formula  symmetry  case  method  result  experiment
Be7GeN6  C222, No. 21  temperature: 300, mass of: Ge, mass: 28.1  Boltzmann equation in r2SCAN, with Ge's mass set to 28.1  r2SCAN Boltzmann-transport lattice thermal conductivity κ_lat at 300 K, averaged over x, y and z, with the mass of one element artificially changed 45.16 W m-1 K-1; r2SCAN Boltzmann-transport lattice thermal conductivity κl along the best-conducting direction at 300 K after mass substitution on one element 48.88 W m-1 K-1; κ_lat along the lowest-conductivity axis (T = 300 K, BTE, r²SCAN, mass of one atomic species changed) 41.28 W m-1 K-1; r2SCAN-BTE phonon thermal conductivity anisotropy factor (highest/lowest direction) at 300 K after changing the atomic mass of one element 1.18; κ_lat (avg., isotopically pure, 300 K, r2SCAN-BTE, mass of one element modified) 45.93 W m-1 K-1; average frequency-normalised phonon broadening at 300 K from Boltzmann transport in r2SCAN with a modified mass for one element 0.56 %  -
(SF3)(BF4)  P213  -  HSE  calculated minimum vertical gap between the valence and conduction bands 8.09 eV  -
Fe2N  P-3m1, No. 164  -  r²SCAN  magnetic moment per atom 0.0 μ_B/atom  Fe2N (ζ, Pbcn): saturation moment per atom 0.033 μB (0 K)
MgThSe3  Cmcm  -  r²SCAN  cell volume per atom 25 Å3/atom  -
Mg4Pd5Sn4  P-43m, No. 215  -  GGA-PBEsol  shear modulus 33 GPa; modulus of elasticity 90 GPa  -
BaLaScZrO6  R3, No. 146  -  r²SCAN  magnetic moment per atom 0.0 μ_B/atom  -
MgMnSi  Pnma, No. 62  -  r²SCAN  cell volume per atom 16 Å3/atom  -
Rb4CuCdSnSb  Pmma, No. 51  -  r²SCAN  shear modulus 6 GPa; modulus of elasticity 16 GPa  -